First-principles data

- Ta₄N₃ (I4/mmm, tetragonal), interstitial Be diffusion, vacancy-ordered rock-salt structure: PBEsol on r2SCAN geometries (remark: not checked against measurements; a lower path may be missing) Em in the (001) plane 4.47 eV, Em (3D), upper bound 4.84 eV, highest saddle-point energy along the Be diffusion path relative to bulk Be 5.81 eV
- alpha-quartz silicon(IV) oxide, (Hᵢ–Al_{Si}) defect complex, net spin 1 μB at charge -1 and 0 μB at charge -2: DD-r2SCAN (remark: one charge is never the lowest (negative U); the pair isn't bound at some charges) (1−/2−) CTL above the VBM 7.77 eV, (1−/2−) CTL below the CBM 2.81 eV
- 4H-carborundum, (Hᵢ–Be_{Si}) defect complex, 4H polytype, charge -1, on the Si site with 4 C at 1.89 to 1.90 Å, atom: Be with 1 H at 1.57 Å and 3 C at 1.79 to 1.80 Å, part of the defect: r2SCAN ground-state q_Bader(Be) 1.62 e
- MoH2Cp2 adsorbed on Si-terminated tetragonal MoSi2(112) precovered with 4.8 CH3 per nm², 1.65 nm² cell: rev-vdW-DF2 (remark: this method missed its lab check on clean surfaces; an adsorbed state may be short-lived; it binds differently on the clean surface) shift in adsorption energy vs. the clean surface (positive if weaker) 0.90 eV